DFT results

ωB97M-V//r²SCAN+rVV10 run on amorphous HfO2 with 6.7 OH per 100 Å² of surface, reaction [C6H6N]* + GaMe3 → Me* + [C6H6N]GaMe2 (GaMe3 = trimethylgallium) at a full inhibitor layer of aniline (bound by aniline + OH* → C6H6N* + H2O; 4.2 per nm²), slab cell with a surface area of 1.19 nm² (remark: not checked against measurements; one patch of a glass that a learned potential made) finished: energy of the adsorbed products relative to the separated reactants = 0.86 eV, reaction energy between isolated reactants and isolated products = 0.76 eV